According to RPBE, Ag segregant at the Al-terminated Cu(111)/α-Al2O3(0001) coincidence interface (one solute atom per 0.72 nm², matched at 13:4 surface cells, rotated by 13.9°, Al2O3 strained by -4.2% and -4.2%) (remark: not checked against measurements; an idealized interface, with no sites tried inside the Al2O3; the cell's two interfaces act on each other across the thin layer) has a minimum segregation energy over all sites, relative to a substitutional site in bulk Cu (negative if bound) of -0.56 eV.